{"formula": "orthorhombic BiBa2KO5", "sg": "Immm", "case": "(010) plane strained biaxially by -1%", "xc": "SG4", "E(ε) − E(0) [meV atom⁻¹]": 2.199, "mean biaxial stress (tension positive) [GPa]": -1.728}
{"formula": "Nb2CoIr", "sg": "Pmn21", "case": "-1.5% biaxial strain in the (010) plane", "xc": "PET-MAD-S 1.6 (machine-learned potential)", "remark": "doubtful: it relaxed to a cell whose proportions differ from the given one's by over 8%", "E(ε) − E(0) [meV atom⁻¹]": 1.833, "mean biaxial stress (tension positive) [GPa]": -1.320}